Simulation summary

* amorphous In-Ga-Zn oxide (In:Ga:Zn = 1:2:1), Ga atom (neighbours O at 1.87, 1.90, 1.92, 2.01 and 2.02 Å; nearest metal Ga at 2.88 Å; 5.08 Å from the defect) at an O vacancy (charge +1; the missing O was bonded to 1 In, 2 Ga and 1 Zn; nearest metals Ga at 1.8 Å, In at 2.4 Å, Ga at 2.4 Å, Zn at 2.4 Å and Ga at 3.5 Å): r²SCAN (remark: a learned potential made the glass; this form is never the stable one in HSE06) net s spin on the atom (in its PAW sphere) 0.003 electrons, net p spin on the atom (in its PAW sphere) 0.002 electrons, net d spin on the atom (in its PAW sphere) 0.001 electrons
* amorphous Ga-Zn-O with Ga:Zn = 5:1, O atom (bonded to 2 Ga and 1 Zn at 1.82 to 2.09 Å), defect-free, quenched sample 2: HSE06 on r2SCAN geometries (remark: such values missed their lab check; a learned potential made the glass) quadrupole coupling C_Q of ¹⁷O 6.02 MHz
* interstitial Li in amorphous Ga$_2$O$_3$, charge +1, mean over cells: HSE06 on r2SCAN geometries (remark: not checked against measurements; a learned potential made the glass) barrier to migrate 10 Å from its lowest site 1.92 eV
* first intermediate in the aqueous cleavage of the Si-O bond of Si(OH)3-OGe(OH)3 (a cluster model of SiGe's oxide) by water (helped by H3PO4), 3 further explicit waters, etchant at 1 mol/L, associative path; at this point: adduct: ωB97M-V/SMD//B3LYP-D4 Si-O Wiberg bond order (bond to the leaving group) 0.70, intrinsic atomic orbital charge on the central Si 1.88 e, intrinsic atomic orbital charge on the leaving O -0.98 e
* the gas-phase ion-pair formation e⁻ + ReO2(NH2) → ReO(NH2)⁺ + O⁻ + e⁻: ωB97M-V//ωB97X-D3(BJ) (remark: not checked against measurements) thermochemical threshold energy at 0 K 13.66 eV
* *CH$_3$CHCH → *CH$_2$CHCH + *H on the Hf/N-terminated HfN(100) facet: optB88-vdW//rev-vdW-DF2 (remark: not checked against measurements; the program warned about an electronic state) reaction energy (each species adsorbed separately) -0.27 eV
* In$_2$O$_3$ in the amorphous phase, O atom (bonded to 4 In; 2.79 Å from the defect) at interstitial H (charge +1; as a hydroxyl; nearest metals In at 2.5 Å, In at 2.6 Å, In at 2.7 Å, In at 2.7 Å and In at 2.7 Å): LAK on r2SCAN geometries (remark: such values missed their lab check; a learned potential made the glass; the sign means little, as η is near 1) quadrupole coupling C_Q of ¹⁷O -1.79 MHz
* clean InP(110), N atom (in C6H18HfN3; bonded to 2 C and Hf, and to In of the surface) of the adsorbed product of the step Hf(NMe2)4 → Hf(NMe2)3* + NMe2*, coverage 0.68 per nm²: r2SCAN ΔSCF on r2SCAN+rVV10 geometries (remark: its lab check passed, but had no case like this; the product may have lower forms) core-level N 1s binding energy (from the vacuum level of the adsorbate-free surface, calibrated to one measured line) 403.61 eV